Calculated properties

melt-quenched amorphous Ca0.5Si0.5O0.644N0.571 | r²SCAN+rVV10 (remark: a learned potential made the glass) | density: 2.929 g/cm³ | Young's modulus: 105 GPa | mean coordination of the cations: 4.89 | mean bond length: 2.128 Å | formation energy: -2.29 eV/atom
melt-quenched amorphous SiO2–TiO2 (92 mol% SiO2, 8 mol% TiO2) | r²SCAN+rVV10 (remark: a learned potential made the glass) | density: 2.273 g/cm³ | Young's modulus: 65.7 GPa | mean coordination of the cations: 4.03 | mean bond length: 1.637 Å | formation energy: -2.99 eV/atom
melt-quenched amorphous (GeO2)0.433(TiO2)0.34(Nb2O5)0.031(TeO2)0.196 | r²SCAN+rVV10 (remark: a learned potential made the glass) | density: 4.286 g/cm³ | Young's modulus: 67.5 GPa | mean coordination of the cations: 4.52 | mean bond length: 1.849 Å | formation energy: -2.18 eV/atom
melt-quenched amorphous (SnO2)0.58(ZnO)0.34(ZrO2)0.08 | r²SCAN (remark: a learned potential made the glass) | static dielectric constant: 15.9
melt-quenched amorphous W78Ti17N5 (at.%) | r²SCAN (remark: a learned potential made the glass) | density: 15.77 g/cm³ | mean coordination: 12.4 | mean bond length: 2.852 Å | formation energy: 0.245 eV/atom
melt-quenched amorphous (SiO2)0.87(Al2O3)0.13 | r²SCAN+rVV10 (remark: a learned potential made the glass) | density: 2.350 g/cm³ | Young's modulus: 74.2 GPa | mean coordination of the cations: 4.01 | mean bond length: 1.648 Å | formation energy: -2.98 eV/atom
melt-quenched amorphous (SnO2)0.622(ZnO)0.342(Al2O3)0.036 | r²SCAN+rVV10 (remark: a learned potential made the glass) | density: 6.212 g/cm³ | Young's modulus: 122 GPa | mean coordination of the cations: 5.34 | mean bond length: 2.032 Å | formation energy: -1.81 eV/atom
amorphous B38Zn29Al24Zr9 oxide | r²SCAN (remark: a learned potential made the glass) | static dielectric constant: 9.28
melt-quenched amorphous (In2O3)0.183(SnO2)0.367(GeO2)0.296(SiO2)0.154 | r²SCAN (remark: a learned potential made the glass) | static dielectric constant: 12.2
amorphous As30Te59Se11 | r²SCAN+rVV10 (remark: a learned potential made the glass) | density: 5.353 g/cm³ | Young's modulus: 18.9 GPa | mean coordination: 2.37 | mean bond length: 2.656 Å | formation energy: 0.0928 eV/atom
a-Ni84Si16 (at.%) | r²SCAN (remark: a learned potential made the glass) | density: 8.308 g/cm³ | mean coordination: 12.1 | mean bond length: 2.458 Å | formation energy: -0.143 eV/atom
melt-quenched amorphous (SiO2)0.667(B2O3)0.13(TiO2)0.203 | r²SCAN with HSE06's shift (remark: a learned potential made the glass) | computed Tauc gap: 5.19 eV | refractive index at 633 nm: 1.553